First-principles data

IrCu8 (I4/mmm), -1.5% uniaxial strain along [110]; r2SCAN meta-GGA; minimum optical phonon frequency ω_min at the Γ point (imaginary modes negative): 123.1 cm⁻¹
ZrNbWPd (Immm, orthorhombic); HSE06 hybrid DFT; minimum optical phonon frequency ω_min at the Γ point (imaginary modes negative): 54.50 cm⁻¹
ScAlO2Cl2 (Pmm2, orthorhombic); HSE06+D3; minimum optical phonon frequency ω_min at the Γ point (imaginary modes negative): 72.57 cm⁻¹
columbite TiO2; r2SCAN meta-GGA; minimum optical phonon frequency ω_min at the Γ point (imaginary modes negative): 147.6 cm⁻¹; mean clamped-ion dielectric constant: 6.692; direction-averaged n(0): 2.587; vs measured: TiO2 (anatase, I41/amd): refractive index = 2.45; TiO2 (rutile, P42/mnm): electronic permittivity = 7.37 (weighted mean over directions)